- reaction Ni(CH3CH(CH2)CH3)(tmeda)Cl* → Ni(tmeda)Cl* + CH3CH(CH2)CH3* on Al/Ni-terminated NiAl(110), tmeda: tetramethylethylenediamine: rev-vdW-DF2 nickel-carbon distance in the activated complex (bond being broken) 2.31 Å, abs(ν_imag) at the TS, rigid slab 526 1/cm, net QTAIM charge on the adsorbate in the transition state -0.10 e, zero-point energy correction to the forward activation energy -0.09 eV
- reaction Ni(CH2CCH2)(Cp)* → Ni(Cp)* + CH2CCH2* on Si-terminated NiSi2(111): rev-vdW-DF2 (remark: the barrier may be far too high, as the path may not begin at the reactant's lowest pose) nickel-carbon distance in the activated complex (bond being broken) 2.22 Å, abs(ν_imag) at the TS, rigid slab 12 1/cm, net QTAIM charge on the adsorbate in the transition state -1.75 e, zero-point energy correction to the forward activation energy -0.07 eV